Task: estimate the r²SCAN result for BeInF5 (C2/c).
Answer: energy offset between the first and second valence bands 0.03 eV

Q: What does r²SCAN + SOC give for SnSb4O12 (I4/mmm)?
A: The hole-band spin splitting is 0.00 meV, the VB spin-splitting coefficient α is 0.00 eV Å, the conduction band spin-splitting energy is 0.00 meV and the spin-splitting strength α in the conduction band is 0.00 eV Å.

Task: estimate the r²SCAN result for Gd3NbO7 (Pc).
Answer: valence-band separation E_v1 − E_v2 within the VBM spin channel 0.07 eV

Q: What does r²SCAN+rVV10 give for CsLiLa2Te4 (Cmcm)?
A: The occupied Te 5s band centre relative to the VBM is -9.75 eV, the Te 5p orbital occupancy per atom is 4.8 and the occupied Te 5p band centre relative to the VBM is -1.28 eV.

Q: What does r²SCAN+rVV10 give for Cs2ZnS2 (Ibam)?
A: The ⟨V_Bader⟩(Cs) is 37.9 Å^3, the ⟨V_Bader⟩(Zn) is 12.5 Å^3 and the ⟨V_Bader⟩(S) is 34.1 Å^3.

Task: estimate the r²SCAN result for Mn3Al9Si (P63/mmc).
Answer: PDOS(E_F) of manganese 3d orbitals per eV per atom of Mn 0.73, PDOS(E_F) of aluminum 3p orbitals per eV per atom of Al 0.19 and PDOS(E_F) of silicon 3p orbitals per eV per atom of Si 0.18

Q: What does r²SCAN give for Zr2CO (R-3m)?
A: The electric field gradient (EFG) V_zz at zirconium nuclei is 2.59 ×10²¹ V/m², the EFG asymmetry parameter η at the Zr site is 0.00, the magnitude of C_Q(Zr) is 11.0 MHz, the highest Zr NQR frequency is 3.31 MHz, the electric field gradient (EFG) V_zz at carbon nuclei is 0.49 ×10²¹ V/m² and the EFG asymmetry parameter η at the C site is 0.00.

Task: estimate the r²SCAN result for Y2MnIr4Ge3 (P-4m2).
Answer: modulus of the Mn atomic spin moment with SO coupling 3.50 μ_B

Task: estimate the r²SCAN result for Mg2ZrNi (P4mm).
Answer: magnitude of C_Q(Ni) 2.92 MHz and highest Ni NQR frequency 1.46 MHz

Task: estimate the r²SCAN result for Y4RhAl (F-43m).
Answer: Im ε_inter at ħω = 0.5 eV 88, Im ε_inter at ħω = 0.75 eV 46, Im ε_inter at ħω = 1 eV 40, Im ε_inter at ħω = 1.25 eV 33, Im ε_inter at ħω = 1.5 eV 21 and Im ε_inter at ħω = 2 eV 17

Task: estimate the HSE06 result for PbMnNpO5 (P-1).
Answer: largest sphere-integrated Mn moment magnitude 4.01 μ_B and largest sphere-integrated Np moment magnitude 1.13 μ_B

Task: estimate the r²SCAN result for La8Ag2Sn (C2/m).
Answer: ΔE_f -0.3 eV per atom

Q: What does r²SCAN give for FePt6Ag (P4/mmm)?
A: The fractional change in magnetic moment per fractional change in volume is 0.74 and the bulk modulus B is 232 GPa.

Task: estimate the r²SCAN+rVV10 result for AgCdScCl6 (P-31c).
Answer: ⟨V_Bader⟩(Ag) 19.5 Å^3, ⟨V_Bader⟩(Cd) 15.7 Å^3, ⟨V_Bader⟩(Sc) 9.6 Å^3 and ⟨V_Bader⟩(Cl) 28.5 Å^3

Task: estimate the r²SCAN result for BaCu4P10 (R3m).
Answer: ⟨V_Bader⟩(Ba) 26.5 Å^3, ⟨V_Bader⟩(Cu) 14.9 Å^3 and ⟨V_Bader⟩(P) 20.0 Å^3

Task: estimate the r²SCAN+rVV10 result for AsTe2 (C2/m).
Answer: unscreened plasma frequency 4.04 eV, Fermi velocity v_F (rms) 7.00 ×10⁵ m/s, bulk resistivity × electron mean free path 23.9 ×10⁻¹⁶ Ω m², lowest plasma frequency ω_p 2.88 eV, Drude plasma energy (maximum over directions) 5.15 eV and electrical resistivity times electron mean free path (ρ·λ) for transport along the best axis 18.1 ×10⁻¹⁶ Ω m²